First-principles data

We ran r2SCAN on an O atom (bonded to 2 In and 2 Zn; 3.35 Å from the defect) (the higher in shift of 2 such) at interstitial H (charge -1; as a hydroxyl; nearest metals Zn at 2.3 Å, Zn at 2.4 Å, In at 2.7 Å, Zn at 2.7 Å and Zn at 2.8 Å) in a-InZnO (In:Zn = 1:3) (remark: not checked against measurements; a learned potential made the glass; it may ionize in a larger cell; metals trap two of the electrons, and in HSE06 such forms are almost never as stable as charge +1; without the cell's charged background, about 0.2 eV higher per unit of positive charge; with the core hole its sign may differ) and found that its O 1s binding energy shift without final-state effects, relative to the O average in the defect-free film is -0.22 eV and its O 1s binding energy shift in the initial-state approximation, relative to the same atom without the defect is -0.03 eV.